Calculated properties

* HfIn$_2$S$_3$ in P2$_1$/m, #11: HSE06 computed minimum direct band gap 0.79 eV
* CdCa$_3$O$_4$ in Pmmn, #59: HSE06 computed minimum direct band gap 3.77 eV
* stannite CdCu$_2$SiTe$_4$ in I-42m, #121: HSE06 computed minimum direct band gap 1.29 eV
* TaAlO$_4$ in C2/m, #12: HSE06 computed minimum direct band gap 6.11 eV
* AlYTeO$_6$ in P-31c, #163: HSE06 computed minimum direct band gap 5.76 eV, computed band gap including spin-orbit coupling 5.64 eV
* BeHg$_3$Se$_4$ in P-43m, #215: r2SCAN+rVV10 computed minimum direct band gap 0.39 eV
* SrZnB2O5 in C2: PBE0 computed minimum direct band gap 6.75 eV, density 3.90 g cm⁻³, ΔE vs. competing phases 25 meV per atom
* PdTl$_2$F$_6$ in Fm-3m, #225: HSE06 computed minimum direct band gap 2.80 eV
* GaAlSb2 in P-4m2: HSE06 computed minimum direct band gap 1.22 eV, computed band gap including spin-orbit coupling 0.83 eV, density 4.85 g cm⁻³, ΔE vs. competing phases 4 meV per atom
* Zn$_2$AgBO$_4$ in I-42m, #121: HSE06 computed minimum direct band gap 3.11 eV
* Ca$_2$GeO$_4$ in P2$_1$/c, #14: HSE06 computed minimum direct band gap 5.54 eV, computed band gap including spin-orbit coupling 5.54 eV
* Zn$_3$TeSe$_2$ in Cc, #9: HSE06 computed minimum direct band gap 2.13 eV, computed band gap including spin-orbit coupling 1.94 eV, density 5.33 g cm⁻³, ΔE vs. competing phases 15 meV per atom